r2SCAN+rVV10 run on a free-standing (210) film of 3 cation layers cut from brookite (Pbca) TiO2, indexed on a 9.2 × 5.4 × 5.1 Å cell, bare (remark: not checked against measurements; the k-mesh can miss a band edge) finished: ionisation energy I (mean of top and bottom faces) = 7.66 eV, electron affinity averaged over both surfaces = 4.71 eV, computed bandgap (counting any surface states) = 2.95 eV